HSE06 at r2SCAN's lattice run on diamond cubic Si [Fd3̄m], C-In pair (Cᵢ–In(Si)), charge -1, Cs symmetry, local vibrational mode: the 2nd highest of 3 finished: ω_harm (64-site cell, 1 k-point) = 836 cm⁻¹
DFT (PBEsol) run on α-cristobalite SiO2(101) with 4.9 single silanols per nm², band of the antisymmetric C-H stretch of CH3 bonded to N (the lower in wavenumber of 2 such; 2 modes per cell) at the reacting site after the step O-H* + SiMe2(NMe2)2 → O-SiMe2(NMe2)* + HNMe2, 1.6 nm² cell (remark: such values missed their lab check in r2SCAN+rVV10; the product may have lower forms) finished: intensity-weighted mean harmonic frequency = 2981 cm⁻¹